Calculated properties

| Formula | Space group | Method | Radius of the exciton by the Wannier-Mott model [Å] | Binding energy of the exciton by the Wannier-Mott model [eV] |
|---|---|---|---|---|
| InAlP2 | Pna21 | the Wannier-Mott model (on r²SCAN's masses and permittivity) | 25.0 | 0.035 |
| barium cadmium oxide BaCd3O4 | I-42m, #121 | the Wannier-Mott model (on r²SCAN's masses and permittivity) | 18.6 | 0.073 |
| chalcopyrite CuInS2 | I-42d | the Wannier-Mott model (on r²SCAN's masses and permittivity) | 85.5 | 0.009 |
| Ga2Se3 | C222 | the Wannier-Mott model (on r²SCAN's masses and permittivity) | 35.1 | 0.028 |